First-principles data

- clean (001) surface of GaAs in the c(4×4)β structure, reaction GeH4(g) → GeH3* + H* (dissociative adsorption) at the two atoms of one dimer (bare As and bare As), dimer at the centre of its block, simulation cell of 1.28 nm²: r2SCAN+rVV10 (remark: other bonds change too) Ge-As bond length of the newly formed bond in the product 2.43 angstrom, H-As bond length of the newly formed bond in the product 1.56 angstrom